First-principles data

Compound & Space group & Functional & Remark & Result \\
\hline
Li4Ce3AgSe8 & R-3m & DFT (r2SCAN) & - & calculated band gap 0.00 eV \\
ScMn6Al6 & Imm2 & DFT (r2SCAN) & - & plasma frequency 1.90 eV; rms Fermi velocity 2.10 ×10⁵ m/s; resistivity times mean free path 31.3 ×10⁻¹⁶ Ω m²; lowest plasma frequency 1.63 eV; highest plasma frequency 2.28 eV; resistivity times mean free path along best axis 21.6 ×10⁻¹⁶ Ω m² \\
Sr2Ag3AuIn4 & P-4m2 & DFT (r2SCAN) & - & interband ε2 (3 eV) 4.4; interband ε2 (5 eV) 4.4 \\
Sc3Ag2Zn9 & Immm & DFT (r2SCAN) & - & field gradient Vzz (Ag) -4.35 ×10²¹ V/m²; field gradient's asymmetry (Ag) 0.89 \\
Ba2Sr6Ca3 & R-3m & DFT (r2SCAN) & - & electrons per atom (filled shells, Ba 5p) 6.0; band centre from the Fermi level (filled shells, Ba 5p) -14.57 eV \\
Zr4N3S & P6_3/mmc & DFT (r2SCAN) & metallic, and in good metals electrons carry most of the heat & bulk over shear modulus 1.67; longitudinal sound speed 7.62 km/s; transverse sound speed 4.40 km/s; mean sound speed 4.89 km/s; Debye temperature 612 K; minimum lattice thermal conductivity 1.6 W/(m K) \\
BaCuPdF6 & C2 & r2SCAN shifted to the HSE06 gap & - & refractive index at long wavelengths 1.51; electronic permittivity 2.29; refractive index at 589 nm 1.53; birefringence at long wavelengths 0.043; birefringence at 589 nm 0.048; Abbe number 57 \\
Hf2ZnAl & Amm2 & DFT (r2SCAN) & - & field gradient Vzz (Zn) 5.40 ×10²¹ V/m²; field gradient's asymmetry (Zn) 0.02; quadrupole coupling size (Zn) 15.9 MHz; highest NQR line (Zn) 4.77 MHz; field gradient Vzz (Al) 2.25 ×10²¹ V/m²; field gradient's asymmetry (Al) 0.04 \\
La2Ni3Zn & Fmmm & DFT (r2SCAN) & - & states at the Fermi level per eV per atom of its element (La 5d) 1.02; states at the Fermi level per eV per atom of its element (La 4f) 0.090; states at the Fermi level per eV per atom of its element (Ni 3d) 0.76; states at the Fermi level per eV per atom of its element (Zn 3d) 0.017 \\
Zr2RuGa8 & P4/mmm & DFT (r2SCAN) & - & permittivity at 633 nm (ε1) -0.43; permittivity at 633 nm (ε2) 20 \\
La2MgPd4P3 & P-4m2 & DFT (r2SCAN) & - & absorption of a small sphere in water (400 to 700 nm) 15 μm²/μm³; absorption of a small sphere in water (700 to 1350 nm) 7.6 μm²/μm³ \\
MgCrVS4 & Imma & DFT (r2SCAN) & - & mean electron mass 1.30 m_e \\
Sm3InN & Pm-3m & DFT (r2SCAN) & - & unscreened plasma energy of free electrons 3.24 eV; lowest plasmon 0.69 eV; interband onset 0.91 eV; width of clear window above plasmon 0.22 eV; sunlight absorbed by an opaque piece 50 %; daylight through a 10 nm film 22 % \\
SnON & C2/m & r2SCAN+rVV10 & - & electron mass (along a) 0.66 m_e; electron mass (along b) 0.73 m_e; electron mass (normal to the ab plane) 1.1 m_e \\
MgRuBi & P4/nmm & DFT (r2SCAN) & - & calculated band gap with spin-orbit coupling 0.00 eV \\
α-CdSO4 & Pmn21 & DFT (r2SCAN) & - & mean Bader charge (Cd) 1.49 e; mean Bader charge (S) 4.08 e; mean Bader charge (O) -1.39 e \\
MnRhVO6 & P-31c & r2SCAN+U & - & energy above hull 86 meV/atom; density 5.92 g/cm³ \\
NiPt2Zn & Cmmm & r2SCAN+SOC & - & magnetic anisotropy constant 0.83 MJ/m³; magnetic anisotropy energy 0.28 meV per magnetic atom; magnetic anisotropy field 8.2 T; magnetic hardness parameter 4.01; bound on the energy product 13 kJ/m³; spin magnetisation 0.25 T \\
CaIrTeO6 & P-31c & DFT (r2SCAN) & - & mean Bader basin volume (Ca) 12.3 Å³; mean Bader basin volume (Ir) 12.5 Å³; mean Bader basin volume (Te) 9.0 Å³; mean Bader basin volume (O) 14.0 Å³ \\
Ba2Ag2CuMgF14 & P-1 & r2SCAN+U & - & nearest neighbours (Cu–F) 1.91 Å; nearest neighbours (Mg–F) 2.02 Å; nearest neighbours (Ag–F) 2.06 Å; nearest neighbours (Ba–F) 2.66 Å \\
PbFCl-type EuOCl & P4/nmm & DFT (r2SCAN) & - & interband ε2 (0.5 eV) 4.7; interband ε2 (0.75 eV) 3.1; interband ε2 (1 eV) 2.0; interband ε2 (1.25 eV) 1.1; interband ε2 (1.5 eV) 1.2; interband ε2 (2 eV) 1.3 \\
Ca6BiO8 & Fm-3m & hybrid DFT (HSE06) & - & sizes of the largest moments within atomic spheres (O) 0.13 μB; sizes of the largest moments within atomic spheres (Bi) 0.13 μB \\
AgIn8Ga2 & Immm & DFT (r2SCAN) & - & states at the Fermi level per eV per atom of its element (Ag 4d) 0.050; states at the Fermi level per eV per atom of its element (In 5s) 0.13; states at the Fermi level per eV per atom of its element (In 5p) 0.30; states at the Fermi level per eV per atom of its element (Ga 4s) 0.13; states at the Fermi level per eV per atom of its element (Ga 4p) 0.29 \\
La2PdSn & Amm2 & DFT (r2SCAN) & - & volume 29.4 Å³/atom \\
La2N2Se & C2/c & DFT (r2SCAN) & - & mean electron mass 0.53 m_e \\
Sc2Au & Pnma & DFT (r2SCAN) & - & volume 21.3 Å³/atom \\
CaCu2GeSe4 & I-42m & DFT (r2SCAN) & - & distance to the next valence band 0.15 eV \\
DyNi2P2 & I4/mmm & DFT (r2SCAN) & - & absorption of a small sphere in water (400 to 700 nm) 16 μm²/μm³; absorption of a small sphere in water (700 to 1350 nm) 6.0 μm²/μm³ \\
Nb3Ru4Al & P4/mmm & DFT (r2SCAN) & - & electrons per atom (filled shells, Nb 4d) 4.0; band centre from the Fermi level (filled shells, Nb 4d) -3.34 eV; electrons per atom (filled shells, Ru 4d) 7.3; band centre from the Fermi level (filled shells, Ru 4d) -3.17 eV; electrons per atom (filled shells, Al 3p) 2.1; band centre from the Fermi level (filled shells, Al 3p) -4.03 eV \\
TaMo3 & Immm & DFT (r2SCAN) & - & states at the Fermi level 0.43 per eV per atom \\
CaY2Ge2 & P4/mbm & DFT (r2SCAN) & - & plasma frequency 2.03 eV; rms Fermi velocity 3.64 ×10⁵ m/s; resistivity times mean free path 43.9 ×10⁻¹⁶ Ω m²; lowest plasma frequency 2.01 eV; highest plasma frequency 2.05 eV; resistivity times mean free path along best axis 43.9 ×10⁻¹⁶ Ω m² \\
CsK2TeCl & Cmcm & r2SCAN+rVV10 & - & energy above hull 74 meV/atom; cohesive energy 2.89 eV/atom; density 2.89 g/cm³; formation energy with spin-orbit coupling -1.600 eV/atom \\